Calculated properties

Calculations on Ta-doped Σ5 (001) twist grain boundary in bcc Mo (solute on the roomiest Mo site, 0.99 nm² of boundary per solute atom) with r2SCAN (remark: this method missed its lab check) yield a segregation energy ΔE_seg from a bulk Mo substitutional site (negative if bound) of -0.06 eV.